Q: What does r²SCAN ΔSCF on HSE06 geometries give for an O atom (bonded to 2 Al at 1.82 to 1.88 Å and 1 Ge at 1.86 Å; 2.0 Å from the defect's centre; 1.7 Å into the amorphous Al2O3 from the interface) at a Ge dangling bond (backed by three Ge) with added F (charge 0; 0.1 Å into the amorphous Al2O3 from the interface) in a stack of Al₂O₃-on-germanium system with (001) substrate orientation (remark: atoms' shifts narrowly missed their lab check; one small model of the interface; includes a wider rearrangement of the stack)?
A: The ΔE_B(O 1s) relative to the same atom in the defect-free system is 1.84 eV.

Q: What does r²SCAN ΔSCF on r²SCAN+rVV10 geometries give for an O atom (in a molecule with no bond to the surface; bonded to H and C; accepting 2 H bonds from O, donating an H bond to O) of intact adsorbed tBuOH on (101) surface of α-cristobalite SiO₂ with a single-silanol density of 4.9 nm⁻² (adsorbate coverage of 0.61 per nm²) (remark: not checked against measurements)?
A: The core-level O 1s binding-energy shift (relative to O bonded to H and C in gaseous tBuOH) is 0.16 eV, the initial-state part of the O 1s shift (relative to O bonded to H and C in gaseous tBuOH) is 1.36 eV and the final-state (screening) part of the O 1s shift (relative to O bonded to H and C in gaseous tBuOH) is -1.20 eV.